Computed values

- Ti4AlGeC2 (P-6m2): DFT-r2SCAN unscreened intraband plasma energy 3.75 eV, lowest principal unscreened plasma frequency 2.90 eV, lowest-energy plasmon 17.12 eV, absorptance averaged over the solar spectrum in the opaque limit 47 %, VLT (10 nm film) 28 %, width of the photon-energy range with hyperbolic dispersion 0.00 eV
- Nb₂VW₈ (C2/m): DFT-r2SCAN unscreened intraband plasma energy 6.46 eV, lowest principal unscreened plasma frequency 6.14 eV, lowest-energy plasmon 15.40 eV, −ε1/ε2 at 633 nm 0.09, absorptance averaged over the solar spectrum in the opaque limit 36 %, VLT (10 nm film) 19 %
- Br₇Cs₃Tl₂ (I4/mmm): r2SCAN+rVV10 unscreened intraband plasma energy 2.27 eV, lowest principal unscreened plasma frequency 0.07 eV, lowest-energy plasmon 1.38 eV, interband absorption edge 2.06 eV, width of the transparency window above the plasmon 0.69 eV, absorptance averaged over the solar spectrum in the opaque limit 74 %
- GaOSc₃ (Pm3̄m): DFT-r2SCAN unscreened intraband plasma energy 3.64 eV, lowest-energy plasmon 9.31 eV, interband absorption edge 0.47 eV, −ε1/ε2 at 633 nm 0.03, absorptance averaged over the solar spectrum in the opaque limit 48 %, VLT (10 nm film) 21 %
- Mg14AgGa (Amm2): DFT-r2SCAN unscreened intraband plasma energy 5.48 eV, lowest principal unscreened plasma frequency 5.28 eV, lowest-energy plasmon 11.04 eV, −ε1/ε2 at 633 nm 3.3, absorptance averaged over the solar spectrum in the opaque limit 11 %, VLT (10 nm film) 23 %
- BaSn2Bi (Cmcm): r2SCAN+rVV10 unscreened intraband plasma energy 4.39 eV, lowest principal unscreened plasma frequency 3.01 eV, lowest-energy plasmon 11.41 eV, −ε1/ε2 at 633 nm 0.59, absorptance averaged over the solar spectrum in the opaque limit 33 %, VLT (10 nm film) 26 %
- B₂CeIr₂ (Fddd): DFT-r2SCAN unscreened intraband plasma energy 3.31 eV, lowest principal unscreened plasma frequency 2.66 eV, lowest-energy plasmon 12.75 eV, absorptance averaged over the solar spectrum in the opaque limit 52 %, VLT (10 nm film) 35 %, width of the photon-energy range with hyperbolic dispersion 0.00 eV
- CuPd₄Se₈ (F4̄3m): DFT-r2SCAN unscreened intraband plasma energy 2.59 eV, lowest-energy plasmon 18.74 eV, absorptance averaged over the solar spectrum in the opaque limit 48 %, VLT (10 nm film) 21 %, average interband contribution to Im(ε) in the 800–2500 nm range 17
- AsCaZr (P4/nmm): DFT-r2SCAN unscreened intraband plasma energy 2.91 eV, lowest principal unscreened plasma frequency 0.59 eV, lowest-energy plasmon 15.95 eV, interband absorption edge 0.57 eV, absorptance averaged over the solar spectrum in the opaque limit 59 %, VLT (10 nm film) 46 %
- Ca₂Pt₄Sn₃ (Cmce): DFT-r2SCAN unscreened intraband plasma energy 4.09 eV, lowest principal unscreened plasma frequency 3.77 eV, lowest-energy plasmon 13.43 eV, −ε1/ε2 at 633 nm 0.59, absorptance averaged over the solar spectrum in the opaque limit 37 %, VLT (10 nm film) 38 %
- TiNiRhPt (Pmmm): DFT-r2SCAN unscreened intraband plasma energy 3.99 eV, lowest principal unscreened plasma frequency 3.42 eV, lowest-energy plasmon 22.36 eV, absorptance averaged over the solar spectrum in the opaque limit 38 %, VLT (10 nm film) 7 %, width of the photon-energy range with hyperbolic dispersion 0.00 eV
- B₃NiTa₂ (Fmmm): DFT-r2SCAN unscreened intraband plasma energy 3.27 eV, lowest principal unscreened plasma frequency 2.98 eV, lowest-energy plasmon 21.59 eV, absorptance averaged over the solar spectrum in the opaque limit 47 %, VLT (10 nm film) 25 %, width of the photon-energy range with hyperbolic dispersion 0.00 eV
- In₅Th₃ (Cmcm): DFT-r2SCAN unscreened intraband plasma energy 2.49 eV, lowest principal unscreened plasma frequency 2.28 eV, lowest-energy plasmon 12.66 eV, −ε1/ε2 at 633 nm 0.01, absorptance averaged over the solar spectrum in the opaque limit 40 %, VLT (10 nm film) 19 %
- CaPd₄Zn₈ (I4/mmm): DFT-r2SCAN unscreened intraband plasma energy 6.36 eV, lowest principal unscreened plasma frequency 4.36 eV, lowest-energy plasmon 11.00 eV, −ε1/ε2 at 633 nm 1.4, absorptance averaged over the solar spectrum in the opaque limit 26 %, VLT (10 nm film) 41 %
- Al₂GaTi₉ (P4/mmm): DFT-r2SCAN unscreened intraband plasma energy 2.73 eV, lowest principal unscreened plasma frequency 2.57 eV, lowest-energy plasmon 16.47 eV, −ε1/ε2 at 633 nm 0.02, absorptance averaged over the solar spectrum in the opaque limit 39 %, VLT (10 nm film) 20 %
- Ru₅Sc₆Sn (Immm): DFT-r2SCAN unscreened intraband plasma energy 3.84 eV, lowest principal unscreened plasma frequency 2.85 eV, lowest-energy plasmon 13.02 eV, absorptance averaged over the solar spectrum in the opaque limit 43 %, VLT (10 nm film) 32 %, width of the photon-energy range with hyperbolic dispersion 0.00 eV
- BaCu₂Sb₃ (I4/mmm): r2SCAN+rVV10 unscreened intraband plasma energy 5.39 eV, lowest principal unscreened plasma frequency 1.00 eV, lowest-energy plasmon 12.70 eV, −ε1/ε2 at 633 nm 0.13, absorptance averaged over the solar spectrum in the opaque limit 39 %, VLT (10 nm film) 30 %
- Ag₆Au₅Pd (Immm): DFT-r2SCAN unscreened intraband plasma energy 7.19 eV, lowest principal unscreened plasma frequency 7.06 eV, −ε1/ε2 at 633 nm 1.9, absorptance averaged over the solar spectrum in the opaque limit 22 %, VLT (10 nm film) 46 %, width of the photon-energy range with hyperbolic dispersion 0.00 eV
- HfSb₂Sc (R3̄m): DFT-r2SCAN unscreened intraband plasma energy 4.37 eV, lowest principal unscreened plasma frequency 4.03 eV, lowest-energy plasmon 16.67 eV, absorptance averaged over the solar spectrum in the opaque limit 54 %, VLT (10 nm film) 33 %, width of the photon-energy range with hyperbolic dispersion 0.00 eV
- Cu₄Ga₄Zr₃ (Immm): DFT-r2SCAN unscreened intraband plasma energy 3.28 eV, lowest principal unscreened plasma frequency 3.00 eV, lowest-energy plasmon 15.53 eV, absorptance averaged over the solar spectrum in the opaque limit 45 %, VLT (10 nm film) 24 %, width of the photon-energy range with hyperbolic dispersion 0.00 eV
- Ni₈Sc (I4/mmm): DFT-r2SCAN unscreened intraband plasma energy 4.31 eV, lowest-energy plasmon 11.01 eV, −ε1/ε2 at 633 nm 0.27, absorptance averaged over the solar spectrum in the opaque limit 35 %, VLT (10 nm film) 20 %, width of the photon-energy range with hyperbolic dispersion 0.00 eV
- AgCu₂Pd₅ (I4/mmm): DFT-r2SCAN unscreened intraband plasma energy 6.09 eV, lowest principal unscreened plasma frequency 5.59 eV, −ε1/ε2 at 633 nm 0.66, absorptance averaged over the solar spectrum in the opaque limit 29 %, VLT (10 nm film) 27 %, width of the photon-energy range with hyperbolic dispersion 0.00 eV
- CuRhZn₂ (I4/mmm): DFT-r2SCAN unscreened intraband plasma energy 6.76 eV, lowest principal unscreened plasma frequency 5.78 eV, lowest-energy plasmon 11.71 eV, −ε1/ε2 at 633 nm 0.57, absorptance averaged over the solar spectrum in the opaque limit 35 %, VLT (10 nm film) 34 %
- B₂V₄Zr (Cmmm): DFT-r2SCAN unscreened intraband plasma energy 4.04 eV, lowest principal unscreened plasma frequency 3.57 eV, lowest-energy plasmon 20.14 eV, absorptance averaged over the solar spectrum in the opaque limit 39 %, VLT (10 nm film) 19 %, width of the photon-energy range with hyperbolic dispersion 0.00 eV